First-principles data

LAK on r²SCAN geometries gives an O atom (bonded to 2 In, 1 Ga and 1 Zn; 3.37 Å from the defect) at interstitial H (charge +1; as a hydroxyl; nearest metals In at 2.5 Å, In at 2.7 Å, Ga at 2.7 Å, Ga at 2.9 Å and In at 3.1 Å) in a-InGaZnO4 (remark: such values missed their lab check; a learned potential made the glass; the sign means little, as η is near 1) a quadrupole coupling C_Q of ¹⁷O of -1.03 MHz.